At the PET-OMat-S (machine-learned potential) level, chalcopyrite silver indium selenide (under biaxial strain of +0.5% in the (110) plane) shows a lowest Γ-point phonon frequency excluding acoustic modes (imaginary reported as negative) of 28.53 cm⁻¹.
According to r2SCAN meta-GGA, Cs2Na2HgSb2 [#166] has a lowest Γ-point phonon frequency excluding acoustic modes (imaginary reported as negative) of 19.97 cm⁻¹.
At the rVV10 level, HfSeTe [P3m1] shows a lowest Γ-point phonon frequency excluding acoustic modes (imaginary reported as negative) of 80.27 cm⁻¹.
According to DFT (PBEsol), Ta4VN5 [#187] has a lowest Γ-point phonon frequency excluding acoustic modes (imaginary reported as negative) of 87.73 cm⁻¹.